Simulation summary

| crystal | system | theory | remark | result |
|---|---|---|---|---|
| HfO₂(1̄11) (monoclinic, clean surface) | ordered monolayer of the phosphonic acid C11H25O4P (R-PO(OH)2 → RPO3H* + H*, R = 11-hydroxyundecyl, H* on a surface anion), 4.58 molecules/nm², 2 per cell | BEEF-vdW on rev-vdW-DF2 geometries | not checked against measurements; a proton has passed between the heads, so the equation gives their average form | energy change per molecule on reaction of the gas with the uncoated surface (negative if energy is released) -2.64 eV |
| bare (111)-oriented Cu₂O surface | ordered monolayer of the amine C10H6F17N (R-NH2 → RNH2*, R = 1H,1H,2H,2H-perfluorodecyl), 1.61 molecules/nm², 1 per cell | rev-vdW-DF2 | not checked against measurements; a non-stoichiometric surface may be more stable; includes a rearrangement of the surface; the reference surface relaxed to a lower form | energy change per molecule on reaction of the gas with the uncoated surface (negative if energy is released) -2.39 eV; SAM formation energy per area vs the unfunctionalized surface and gas-phase precursor (favorable when negative) -3.9 eV/nm² |